## hexagonal Ag3As2Ca3P (P-62m)
HSEsol results
remark: doubtful: it includes the strain energy of another functional's geometry
ΔE_mix vs. P-62m CaAgAs and P-62m CaAgP: 5.458 meV/atom